Simulation summary

HSE06 ΔSCF on r2SCAN+rVV10 geometries run on amorphous HfO2 with 6.7 F per nm², C atom (bonded to H, 2 C and Ru; one of 7 alike) of intact adsorbed Ru(EtCp)2, coverage 0.84 per nm² (remark: not checked against measurements; one small patch, and a learned potential made the glass; the surface is metastable, as it has a lower form) finished: core-level C 1s binding-energy shift (relative to C bonded to H, 2 C and Ru in gaseous Ru(EtCp)2, a mean over 7 such atoms) = 0.24 eV
HSE06 ΔSCF on r2SCAN+rVV10 geometries run on hydroxyl-covered (0001) face of alpha-Al₂O₃ bearing 15.3 bridged OH groups per square nanometre, C atom (bonded to 2 H, N and C) of intact adsorbed AlH3(NEtMe2), coverage 0.73 per nm² (remark: not checked against measurements) finished: core-level C 1s binding-energy shift (relative to C bonded to 2 H, N and C in gaseous AlH3(NEtMe2)) = -1.18 eV
PBEsol ΔSCF on r2SCAN+rVV10 geometries run on SiO₂(101) (α-cristobalite, single SiOH: 4.9 nm⁻²), C atom (bonded to 3 H and In; one of 2 alike) of intact adsorbed InMe2(OiPr), coverage 0.61 per nm² (remark: not checked against measurements; at best metastable, as a reacted form is lower) finished: core-level C 1s binding-energy shift (relative to C bonded to 3 H and In in gaseous InMe2(OiPr)) = -0.50 eV